Computed values

With DFT (r2SCAN), we obtain for Rh4Zn3Ge in P4/mmm an unscreened intraband plasma energy of 5.72 eV, a lowest-energy plasmon of 19.12 eV, a solar energy absorption of an opaque layer of 43 %, a luminous transmittance of a 10 nm thick film of 24 %, a hyperbolic spectral bandwidth Δ(ħω) of 0.00 eV and a mean interband ε″ (800–2500 nm) of 16.

With DFT (r2SCAN), we obtain for RuSiTa in No. 62 an unscreened intraband plasma energy of 3.19 eV, a lowest principal unscreened plasma frequency of 2.59 eV, a lowest-energy plasmon of 22.64 eV, a solar energy absorption of an opaque layer of 45 %, a luminous transmittance of a 10 nm thick film of 18 % and a hyperbolic spectral bandwidth Δ(ħω) of 0.00 eV.

With DFT (r2SCAN), we obtain for B$_6$Nb$_4$Ti in No. 65 an unscreened intraband plasma energy of 4.16 eV, a lowest principal unscreened plasma frequency of 3.99 eV, a lowest-energy plasmon of 23.07 eV, a solar energy absorption of an opaque layer of 43 %, a luminous transmittance of a 10 nm thick film of 25 % and a hyperbolic spectral bandwidth Δ(ħω) of 0.00 eV.

Calculations on AlMgPd$_2$ in No. 123 with DFT (r2SCAN) yield an unscreened intraband plasma energy of 7.30 eV, a lowest principal unscreened plasma frequency of 6.76 eV, a lowest-energy plasmon of 15.58 eV, a plasmonic FOM (−Re ε/Im ε) at 633 nm of 2.1, a solar energy absorption of an opaque layer of 25 % and a luminous transmittance of a 10 nm thick film of 57 %.

With DFT (r2SCAN), we obtain for ScPd2Au6 in C2/m an unscreened intraband plasma energy of 5.26 eV, a lowest principal unscreened plasma frequency of 4.59 eV, a plasmonic FOM (−Re ε/Im ε) at 633 nm of 0.16, a solar energy absorption of an opaque layer of 38 %, a luminous transmittance of a 10 nm thick film of 25 % and a hyperbolic spectral bandwidth Δ(ħω) of 0.00 eV.

Calculations on AlMg$_3$Y$_4$ in No. 166 with DFT (r2SCAN) yield an unscreened intraband plasma energy of 2.83 eV, a lowest principal unscreened plasma frequency of 2.55 eV, a lowest-energy plasmon of 12.05 eV, a solar energy absorption of an opaque layer of 46 %, a luminous transmittance of a 10 nm thick film of 25 % and a hyperbolic spectral bandwidth Δ(ħω) of 0.00 eV.

With DFT (r2SCAN), we obtain for HfZrBiP in P-3m1 an unscreened intraband plasma energy of 2.44 eV, a lowest principal unscreened plasma frequency of 2.25 eV, a lowest-energy plasmon of 18.20 eV, a solar energy absorption of an opaque layer of 48 %, a luminous transmittance of a 10 nm thick film of 26 % and a hyperbolic spectral bandwidth Δ(ħω) of 0.00 eV.

With DFT (r2SCAN), we obtain for Ga$_4$NiRu$_2$Sc in No. 166 an unscreened intraband plasma energy of 3.31 eV, a lowest principal unscreened plasma frequency of 2.47 eV, a lowest-energy plasmon of 18.05 eV, a plasmonic FOM (−Re ε/Im ε) at 633 nm of 0.09, a solar energy absorption of an opaque layer of 41 % and a luminous transmittance of a 10 nm thick film of 21 %.

With DFT (r2SCAN), we obtain for Ag$_8$InZn$_4$ in No. 12 an unscreened intraband plasma energy of 7.60 eV, a lowest principal unscreened plasma frequency of 7.07 eV, a lowest-energy plasmon of 8.49 eV, a plasmonic FOM (−Re ε/Im ε) at 633 nm of 1.3, a solar energy absorption of an opaque layer of 18 % and a luminous transmittance of a 10 nm thick film of 29 %.

Calculations on Zr2Rh4Pt2B in I4/mmm with DFT (r2SCAN) yield an unscreened intraband plasma energy of 3.29 eV, a lowest principal unscreened plasma frequency of 3.17 eV, a lowest-energy plasmon of 21.42 eV, a solar energy absorption of an opaque layer of 46 %, a luminous transmittance of a 10 nm thick film of 18 % and a hyperbolic spectral bandwidth Δ(ħω) of 0.00 eV.

Calculations on Hf2Ru3Ir3 in Pmmm with DFT (r2SCAN) yield an unscreened intraband plasma energy of 6.07 eV, a lowest principal unscreened plasma frequency of 5.62 eV, a lowest-energy plasmon of 13.73 eV, a plasmonic FOM (−Re ε/Im ε) at 633 nm of 0.46, a solar energy absorption of an opaque layer of 31 % and a luminous transmittance of a 10 nm thick film of 21 %.

Calculations on PtSn$_2$ in No. 14 with DFT (r2SCAN) yield an unscreened intraband plasma energy of 4.98 eV, a lowest principal unscreened plasma frequency of 4.04 eV, a lowest-energy plasmon of 14.29 eV, a solar energy absorption of an opaque layer of 38 %, a luminous transmittance of a 10 nm thick film of 22 % and a hyperbolic spectral bandwidth Δ(ħω) of 0.00 eV.

With DFT (r2SCAN), we obtain for B$_6$Ti$_2$Zr in No. 191 an unscreened intraband plasma energy of 3.91 eV, a lowest principal unscreened plasma frequency of 3.77 eV, a lowest-energy plasmon of 22.03 eV, a solar energy absorption of an opaque layer of 43 %, a luminous transmittance of a 10 nm thick film of 22 % and a hyperbolic spectral bandwidth Δ(ħω) of 0.00 eV.

Calculations on Mg$_5$Sn$_2$ in No. 72 with DFT (r2SCAN) yield an unscreened intraband plasma energy of 5.22 eV, a lowest principal unscreened plasma frequency of 4.81 eV, a lowest-energy plasmon of 12.39 eV, a plasmonic FOM (−Re ε/Im ε) at 633 nm of 0.19, a solar energy absorption of an opaque layer of 32 % and a luminous transmittance of a 10 nm thick film of 12 %.

With DFT (r2SCAN), we obtain for Au$_2$Ca$_3$Pt in No. 65 an unscreened intraband plasma energy of 5.93 eV, a lowest principal unscreened plasma frequency of 5.87 eV, a lowest-energy plasmon of 10.83 eV, a plasmonic FOM (−Re ε/Im ε) at 633 nm of 0.41, a solar energy absorption of an opaque layer of 35 % and a luminous transmittance of a 10 nm thick film of 35 %.

Calculations on InRhZn$_2$ in No. 119 with DFT (r2SCAN) yield an unscreened intraband plasma energy of 5.23 eV, a lowest principal unscreened plasma frequency of 4.42 eV, a lowest-energy plasmon of 14.06 eV, a solar energy absorption of an opaque layer of 47 %, a luminous transmittance of a 10 nm thick film of 25 % and a hyperbolic spectral bandwidth Δ(ħω) of 0.00 eV.